Computed values

We ran r²SCAN on Al4Cu2Rh (Cmmm) (remark: metallic, and in good metals electrons carry most of the heat) and found that its electron thermal conductivity ke at 300 K (WF law) is 93 W/mK, its ratio of bulk modulus to shear modulus is 1.57, its longitudinal elastic wave velocity (vl) is 6.83 km s⁻¹, its vt is 4.01 km s⁻¹, its average elastic wave velocity vm is 4.44 km s⁻¹, its Debye temperature TD is 546 K and its theoretical minimum κL is 1.4 W/mK.
We ran r2SCAN+rVV10 shifted to the HSE06 gap on KLiTlCl3 (P21/m) and found that its index of refraction at 589 nm along a principal axis tilted 26° from a is 1.74, its refractive index at 589 nm for light polarized along b is 1.75 and its refractive index at 28° from [001] at a wavelength of 589 nm is 1.78.
We ran GW (G0W0@r2SCAN) on AlZnPS (R3m) and found that its calculated energy band gap is 3.41 eV.
When KVO6S (P212121) is calculated with r²SCAN, the E_f is -2.08 eV per atom.